Calculations on the formation of the IrH⁺/H⁻ ion pair in electron collisions with free IrH₂ molecules with PBE0-D3(BJ)//ωB97X-D3(BJ) (remark: not checked against measurements) yield a thermochemical onset at 0 K of 11.21 eV.